Calculated properties

| compound | symmetry | case | functional | result |
|---|---|---|---|---|
| Sn2S3Se | Cm | +2.4% biaxial strain in the (100) plane | PBE+D3(BJ) | distance from Sn to its farthest first-shell neighbor 2.731 Å; out-of-plane strain normal to (100) -2.189 % |
| monoclinic Sn<sub>2</sub>Cu<sub>3</sub>Ag<sub>3</sub> | Pm | (100)-plane biaxial strain: -2% | GGA-PBE | distance from Sn to its farthest first-shell neighbor 3.201 Å; out-of-plane strain normal to (100) 3.033 % |
| monoclinic Sn<sub>5</sub>O<sub>6</sub> | P2<sub>1</sub>/c | uniaxial strain ∥ [001]: +1% | PBE+D3(BJ) | distance from Sn to its farthest first-shell neighbor 2.156 Å; average lateral strain -0.364 % |
| SnPbSSe | Pm | -2.25% uniaxial strain along [010] | rev-vdW-DF2 | distance from Sn to its farthest first-shell neighbor 2.791 Å |
| orthorhombic Sn<sub>2</sub>HfSiO<sub>8</sub> | Cmmm | - | GGA-PBEsol | distance from Sn to its farthest first-shell neighbor 2.076 Å |
| HfSn3O8 | Cmmm | -1.5% biaxial strain in the (001) plane | GGA-PBE | distance from Sn to its farthest first-shell neighbor 2.100 Å; out-of-plane strain normal to (001) 1.090 % |
| monoclinic ordered Sn<sub>0.5</sub>GeSi<sub>1.5</sub>N<sub>4</sub> | Pm | (010)-plane biaxial strain: -1.2% | GGA-PBE | distance from Sn to its farthest first-shell neighbor 2.026 Å; out-of-plane strain normal to (010) 0.427 % |
| alpha-SnCN<sub>2</sub>H<sub>5</sub>I<sub>3</sub> | Amm2 | - | r²SCAN | distance from Sn to its farthest first-shell neighbor 3.857 Å |
| triclinic ordered Sn<sub>0.625</sub>Si<sub>0.375</sub> | P1 | (001)-plane biaxial strain: -0.8% | GGA-PBEsol | distance from Sn to its farthest first-shell neighbor 3.096 Å; out-of-plane strain normal to (001) 0.652 % |
| orthorhombic ordered Sn<sub>0.5</sub>Ge<sub>0.5</sub> | Fmmm | (001)-plane biaxial strain: +3% | GGA-PBE | distance from Sn to its farthest first-shell neighbor 3.311 Å; out-of-plane strain normal to (001) -3.912 % |
| epsilon-SnAg<sub>3</sub> | Pmmn | uniaxial strain ∥ [001]: -1.6% | GGA-PBE | distance from Sn to its farthest first-shell neighbor 3.074 Å; average lateral strain 0.650 % |
| orthorhombic Sn<sub>4</sub>Pt | Ccce | - | r²SCAN | distance from Sn to its farthest first-shell neighbor 3.050 Å |